Computed values

r2SCAN+rVV10 predicts that LaCu3 in Cmcm has a cell volume per atom of 17.2 Å³ per atom.

r2SCAN+rVV10 gives Bi2In11Se16 in #166 a cell volume per atom of 27.9 Å³ per atom.

r2SCAN gives AlSiCN in #31 a cell volume per atom of 10.4 Å³ per atom.

r2SCAN predicts that Na2CuAs in #63 has a cell volume per atom of 20.7 Å³ per atom.